{"compound": "K2OsO4", "space_group": "C2/m", "system": "189Os Mössbauer spectrum", "method": "DFT (r2SCAN)", "quadrupole coupling eQV_zz at the Os site [mm/s]": 6.29, "EFG V_zz (Os) [×10²¹ V/m²]": 8.83, "electric field gradient asymmetry η at the osmium nucleus": 0.49}
{"compound": "trigonal HfNb3Fe8", "space_group": "P3m1, #156", "method": "r2SCAN + spin-orbit coupling", "Hf orbital moment for magnetization along the a axis [μ_B]": -0.023}
{"compound": "Fddd BaAu2P4(111) on Pnma Sb2S3(100)", "method": "r2SCAN+rVV10", "work of separation (WoS) [J/m2]": 0.57, "interface dipole potential step ΔV [eV]": -0.73}
{"compound": "tetragonal Sr3BO5", "space_group": "I4/mcm, #140", "method": "hybrid DFT (HSE06)", "calculated bandgap [eV]": 0.40}
{"compound": "hexagonal CaIr3Si2", "space_group": "P6/mmm, #191", "system": "193Ir Mössbauer spectrum", "method": "DFT (r2SCAN)", "Mössbauer quadrupole splitting of iridium [mm/s]": 2.18, "EFG V_zz (Ir) [×10²¹ V/m²]": 14.0, "electric field gradient asymmetry η at the iridium nucleus": 0.24}
{"compound": "rhombohedral GeSb2Te4", "space_group": "R3m, #160", "system": "Te on the Ge site", "method": "hybrid DFT (HSE06)", "remark": "further charges may be stable", "(+2/0) thermodynamic transition level above the valence band edge [eV]": 0.07, "(+2/0) thermodynamic transition level below the conduction band edge [eV]": 0.33}
{"compound": "amorphous Ta2O5", "system": "Ag on Ta's site, mean over sites", "method": "hybrid DFT (HSE06)", "remark": "this method missed its lab check; a learned potential made the glass", "unrelaxed charge transition level from E_VBM, -1 → -2 in the -1 geometry [eV]": 3.75, "E_CBM − ε_vert(-1→-2) [eV]": 1.10, "unrelaxed charge transition level from E_VBM, -2 → -1 in the -2 geometry [eV]": 0.82, "E_CBM − ε_vert(-2→-1) [eV]": 4.02, "unrelaxed charge transition level from E_VBM, -3 → -2 in the -3 geometry [eV]": 0.84, "E_CBM − ε_vert(-3→-2) [eV]": 4.05}
{"compound": "tetragonal BaRuIrP2", "space_group": "I-4m2, #119", "system": "193Ir Mössbauer spectrum", "method": "DFT (r2SCAN)", "Mössbauer quadrupole splitting of iridium [mm/s]": 2.42, "EFG V_zz (Ir) [×10²¹ V/m²]": 15.7, "electric field gradient asymmetry η at the iridium nucleus": 0.00}
{"compound": "monoclinic MnCuAu4", "space_group": "C2/m, #12", "method": "r2SCAN + spin-orbit coupling", "m_orb(Mn) for M ∥ [0.18 0 1] [μ_B]": -0.009, "μ_orb of Mn (spins ∥ b) [μ_B]": -0.002}
{"compound": "KAgHfTe2Se", "space_group": "P21/m", "system": "N on Se's site", "method": "DD-RSH-CAM", "(0/-1) thermodynamic transition level above the valence band edge [eV]": 0.03, "(0/-1) thermodynamic transition level below the conduction band edge [eV]": 0.76}
{"compound": "tetragonal Nb2Ir2InBi", "space_group": "I-42d, #122", "method": "DFT (r2SCAN)", "size of the Ir NMR quadrupolar coupling C_Q [MHz]": 238, "highest-frequency Ir NQR line [MHz]": 134}
{"compound": "Nb2IrPd", "space_group": "P4/mmm", "system": "193Ir Mössbauer spectrum", "method": "DFT (r2SCAN)", "Mössbauer quadrupole splitting of iridium [mm/s]": 0.59, "EFG V_zz (Ir) [×10²¹ V/m²]": 3.85, "electric field gradient asymmetry η at the iridium nucleus": 0.00}
{"compound": "tetragonal Bi3O2S3", "space_group": "I4/mmm, #139", "system": "Cl on the O site, in the growth that favours it most", "method": "r2SCAN+rVV10 with HSE06 band edges", "remark": "further charges may be stable", "E_f(q = +1, E_F = E_VBM) [eV]": 1.25}
{"compound": "triclinic RbOsV2O8", "space_group": "P-1, #2", "method": "hybrid DFT (HSE06)", "calculated bandgap [eV]": 1.97}
{"compound": "tetragonal Ti2CoIr2AuAl2", "space_group": "P-4m2, #115", "system": "197Au Mössbauer spectrum", "method": "DFT (r2SCAN)", "Mössbauer quadrupole splitting of gold [mm/s]": 0.51, "EFG V_zz (Au) [×10²¹ V/m²]": 4.77, "electric field gradient asymmetry η at the gold nucleus": 0.00}
{"compound": "trigonal Ca2Ga2Se2S3", "space_group": "P-3m1, #164", "method": "HSE06 + spin-orbit coupling", "intrinsic σ/τ at 900 K [×10¹⁸ per Ω m s]": 6e-05}